| Crystal | System | Functional | Remark | Core-level Cl 2p3/2 binding energy (from the vacuum level of the adsorbate-free surface, calibrated to one measured line) [eV] |
|---|---|---|---|---|
| fluorinated m-HfO₂(001) with 7.6 bridging F/nm² | Cl atom (bonded to Ti; Cl-Ti 2.19 Å) of intact adsorbed TiCl4, adsorbed at a surface density of 0.95 × 10¹⁴ per cm² | HSE06 ΔSCF on r²SCAN+rVV10 geometries | its lab check passed, but had no case like this; one of several forms of this termination; the surface is metastable, as it has a lower form | 204.46 |